DFT results

According to GGA-PBEsol, the (001) surface of RhPt8Al2 (C2/m) (17.7 Å film) has an electronic DOS in a window of about ±0.2 eV centered on the Fermi energy of 0.888 states/eV per atom.
At the MS0 level, a Pb substitutional on In (PbIn) in Ti$_5$In$_3$ (P6$_3$/mcm) (1 in 12) (remark: doubtful: it includes the strain energy of another functional's geometry) shows a ΔE$_{sub}$ of -0.21 eV.
According to HSE06, an Ag substitutional on Sr (AgSr) in Sr$_2$Cu$_3$O$_5$ (Cmmm) (1 in 8) (remark: doubtful: the cells may differ in a second way, such as a distortion that only some of them made, so their differences needn't come from the stated change) has a ΔE$_{sub}$ of 6.39 eV.
According to PBEsol+DMFT, MoCr$_3$Rh$_4$ (I4/mmm) (remark: not the ground state) has a computed band-gap energy of 0.00 eV.
At the r²SCAN level, Ti$_4$Ta$_3$MoC$_6$ (P1) shows a ΔE$_f$ of -0.84 eV atom⁻¹.
At the GGA-PBEsol level, neutral Al on the Ti site (AlTi) in TiMo$_5$PtAl (Pmm2) (32-atom cell) shows an electronic DOS in a window of about ±0.4 eV centered on the Fermi energy of 0.870 states/eV per atom.
At the r²SCAN level, a Ni substitutional on Ge (NiGe) (site 1 of 3) in La$_2$Zn$_3$AlGe$_4$ (C222) (1 in 12) shows an electronic DOS in a window of about ±0.4 eV centered on the Fermi energy of 0.332 states/eV per atom.
At the GGA-PBEsol level, ZrTiCu (P4/nmm) shows a cell volume per atom of 16.7 Å³ per atom.
According to HSE06, the (100) surface of Ca2GeP2 (Cmc21) (5.7 Å film) has a computed band-gap energy of 0.00 eV.
According to HSE06, Zn8N4H3F (C222) has an avg. distance from H to its 4 NNs of 2.043 Å.
Measurements on HfS2 (hexagonal, P-3m1) find a density of 6.03 g/cm³ (theoretical density). At the r²SCAN level, hafnium disulphide (Fd$\bar{3}$m) shows a density of 5.848 g cm⁻³, a mean distance to the closest neighbouring atom of 2.543 Å and an avg. distance from Hf to its 6 NNs of 2.543 Å.
According to rMS-RPBEl, TiMo$_3$Se$_8$ (Pmm2) has an electronic DOS in a window of about ±0.4 eV centered on the Fermi energy of 0.343 states/eV per atom.
According to r²SCAN, a (001)-oriented surface of NbIr$_2$ (I4$_1$/amd) (12.0 Å film) has an electron work function of 4.97 eV.
According to r²SCAN+SOC, neutral Pd on the Ge site (PdGe) (next to 4 Pd and 5 Pt) in PdPt$_3$Ge$_2$ (Pmc2$_1$) (24-atom cell, from the pure elements) (remark: doubtful: it includes the strain energy of another functional's geometry) has an energy of formation of 1.96 eV.
According to r²SCAN+D3(BJ)-ATM, a Zn substitutional on Cu (ZnCu) in RbCuO (I4/mmm) (1 in 12) (remark: doubtful: the cells may be in different spin or electronic states, so their differences needn't come from the stated change) has a computed largest energy gap near the Fermi level of 1.074 eV.
At the AM05 level, TiCoSi (P$\bar{6}$2m) shows an electronic DOS in a window of about ±0.4 eV centered on the Fermi energy of 0.693 states/eV per atom.